## Li2LaAgI6 (space group P-3m1)
vdW-DF3-opt1 results
remark: doubtful
m$_h$* (harmonic average over directions): 2.046 m₀

## Sc2SSeH2 (space group P-3m1)
GGA-PBEsol results
m$_h$* (harmonic average over directions): 0.137 m₀
polycrystalline shear modulus in the Voigt-Reuss-Hill approximation: 86.36 GPa
VRH-averaged elastic modulus E: 203.6 GPa
elastic modulus C$_{11}$: 219.8 GPa
elastic modulus C$_{12}$: 56.71 GPa

## monoclinic Ge1 Li2 S2 Se2 Sn1 (space group Cm, no. 8)
r²SCAN results
m$_h$* (harmonic average over directions): 0.512 m₀
highest Γ-point phonon frequency of the simulation cell: 367.0 cm-1

## Y3Sc2Ga2N7 (space group R-3m)
r2SCAN+D3(BJ)-ATM results
m$_h$* (harmonic average over directions): 0.661 m₀